Calculated properties

With HSE06, we obtain for tetragonal CaRb<sub>2</sub>Cl<sub>2</sub>Br<sub>2</sub> (I4/mmm) a calculated band gap of 5.71 eV.
Calculations on LiYTe2 (R-3m) with PBEsol yield a Debye temperature from elastic wave velocities of 225.2 K.
With r2SCAN, we obtain for TaAsO5 (P4/n) (remark: doubtful: two programs disagree under PBEsol) an optical anisotropy Δn (n<sub>e</sub> − n<sub>o</sub>) of 0.030.
With HSE06, we obtain for trigonal SnLuSbO<sub>6</sub> (P312) a calculated smallest valence-to-conduction band gap at the same k-point of 4.792 eV.